We ran optB86b-vdW on 2L H-MoTe2 (parallel, AbA BcB → AbA CaC sliding) (out-of-plane pressure of 4 GPa, stacking labeled bottom to top, anions in uppercase) (remark: not checked against measurements) and found that its lattice constant (fixed at the lone layer's) is 3.518 Å, its change in the electrostatic potential step (vacuum above minus below) is 204.8 mV, its switchable 2D polarization (half the magnitude of the change in the vertical dipole per area) is 0.907 pC/m, its 2D elastic constant C11 of one layer is 89.4 N/m and its 2D elastic constant C12 of one layer is 19.7 N/m. When C2H2 adsorbed on bare Mo(110) (coverage 0.89 per nm², intact) is calculated with vdW-DF2, the shortest bond from adsorbate C to surface Mo is 2.21 Å.